Computed values

Q: What does HSE give for the (001) Sr4GaBi surface (space group C2/c) (12.3 Å film) (remark: doubtful: it includes the strain energy of another functional's geometry)?
A: The E_surf is 0.45 J/m².

Q: What does GGA-PBEsol give for a neutral Na vacancy in NaSrBO3 (space group P21/c) (48-atom cell)?
A: The calculated largest energy gap near the Fermi level is 3.995 eV and the calculated HOMO-LUMO gap is 0.000 eV.

Q: What does r²SCAN give for the (001) ScFe4Si2 surface (space group P4_2/mnm) (7.4 Å film) (remark: doubtful: it includes the strain energy of another functional's geometry)?
A: The E_surf is 2.14 J/m².

Task: estimate the GGA-PBEsol result for a neutral S-on-W antisite in a sheet of WMoS4 (24-atom cell).
Answer: ionisation energy 5.55 eV

Q: What does optB88-vdW give for C substituting for S in Y5SnS4 (space group I4/m) (1 in 12) (remark: doubtful: it includes the strain energy of another functional's geometry)?
A: The substitution energy is 3.04 eV.

Q: What does r²SCAN give for Al substituting for Ga in PuGa3 (space group P63/mmc) (1 in 18) (remark: not the ground state; doubtful: it includes the strain energy of another functional's geometry)?
A: The substitution energy is -0.27 eV.

Task: estimate the MACE-MPA-0 (machine-learned potential) result for a substitutional Ge impurity at the Si site in Ga2SiTe (space group I-42d) (1 in 8).
Answer: substitution energy -0.16 eV

Task: estimate the HSE result for Mg3La3PdAu2 (space group P-62m).
Answer: calculated band gap 0.00 eV

Task: estimate the GGA-PBEsol result for a neutral Ge vacancy (4-fold site) in Ca2AgZn4Ge3 (space group P-4m2) (30-atom cell) (remark: doubtful: the cell's symmetry or starting geometry may have kept it from a lower structure).
Answer: average nearest-neighbor outward relaxation at the defect site -0.733 angstrom and largest atomic shift in the host crystal 0.753 angstrom

Task: estimate the PET-OMat-S (machine-learned potential) result for the (001) InNiO3 surface (space group Pnma) (10.2 Å film).
Answer: E_surf 1.21 J/m²

Task: estimate the HSE result for an ultrathin sheet of MgNi3F8 (space group R-3m) (1 layer).
Answer: net magnetic moment μ 0.50 μ_B/atom

Task: estimate the SOGGA result for AlInGa10P8As4 (space group Cm) (remark: doubtful: it includes the strain energy of another functional's geometry).
Answer: ΔHf -0.32 eV per atom

Task: estimate the r²SCAN result for a neutral O monovacancy in Cs2OsO2F4 (space group C2/m) (36-atom cell).
Answer: average nearest-neighbor outward relaxation at the defect site 0.210 angstrom and largest atomic shift in the host crystal 0.331 angstrom

Q: What does BEEF-vdW give for Ag9Cu (space group P4/m) (remark: doubtful: it includes the strain energy of another functional's geometry)?
A: The ΔHf is 0.06 eV per atom.

Q: What does LDA give for a substitutional Sn impurity at the Al site (site 2 of 2) in KAlS2 (space group C2) (1 in 8)?
A: The net spin magnetic moment per cell is 1 μB and the largest atomic spin magnetic moment is 0.159 μB.

Task: estimate the r2SCAN+rVV10 result for a substitutional Al impurity at the Pb site (site 2 of 2) in Pb2TiSnO6 (space group R3) (1 in 8) (remark: doubtful: it includes the strain energy of another functional's geometry).
Answer: substitution energy -1.85 eV